First-principles data

With HSE06, we obtain for substitutional chlorine on the carbon site next to substitutional phosphorus on the silicon site in 4H-carborundum (4H polytype, charge +1, spin 1/2, on the hexagonal site of C and the hexagonal site of Si, about Cs symmetry, nucleus: C with 4 Si at 1.83 to 1.90 Å, 1.83 Å from the atom with the most spin) an isotropic HFCC for ¹³C of 27.3 MHz, an anisotropic ¹³C HFC A_aniso (A∥ = A_iso + 2A_aniso) of 1.50 MHz, a net spin within the atom's Voronoi cell of 0.028 electrons, a s-projected spin magnetization within the atom's PAW sphere of 0.004 electrons and an atomic p spin population ρp (PAW sphere) of 0.002 electrons.

With HSE06, we obtain for Ni on C's site in C (Fd-3m) (charge -1, spin 3/2, about Td symmetry, nucleus: C with 4 C at 1.54 to 1.55 Å, 2.95 Å from the atom with the most spin, mean of 12 alike) an isotropic HFCC for ¹³C of 2.25 MHz, an anisotropic ¹³C HFC A_aniso (A∥ = A_iso + 2A_aniso) of 0.46 MHz, a net spin within the atom's Voronoi cell of 0.010 electrons, a s-projected spin magnetization within the atom's PAW sphere of 0.001 electrons and an atomic p spin population ρp (PAW sphere) of 0.006 electrons.